Calculated properties

CH$_3$CHCH on the Ru/Si-terminated CsCl-type RuSi(110) surface was studied in optB88-vdW//rev-vdW-DF2 (remark: the same calculation in rev-vdW-DF2 missed its lab check), where its ΔE$_f$ [CH$_4$(g)/H$_2$(g) reference] equals 2.41 eV.

Mo(NH$_2$)Cl$_3$ adsorbed on the Mo/N-terminated (001) surface of β-Mo$_2$N was studied in RPBE//rev-vdW-DF2 (remark: the same calculation in rev-vdW-DF2 missed its lab check), where its formation energy w.r.t. Mo(s) + HCl(g) + NH$_3$(g) + H$_2$(g) equals -4.02 eV.

A neutral Ni vacancy (V$_\text{Ni}$) in NiSi (Pnma, no. 62) (chemical potentials bounded by the elemental phases or spontaneous vacancy formation, competing compounds not considered) was studied in r2SCAN meta-GGA (remark: not checked against measurements), where its E$_f$ (Ni-rich) equals 2.06 eV and its E$_f$ (Si-rich) equals 1.11 eV.

Within optB88-vdW//rev-vdW-DF2, CCHCCHCH(C)O* on Ru(10$\bar{1}$5) (remark: the same calculation in rev-vdW-DF2 missed its lab check) is found to have a formation energy E$_f$ with respect to gaseous CH$_4$, H$_2$O and H$_2$ of 6.07 eV.